{"compound": "monoclinic CoNbPt6", "space_group": "C2/m", "method": "r²SCAN", "density of electronic states at ε_F [per eV per atom]": 0.63}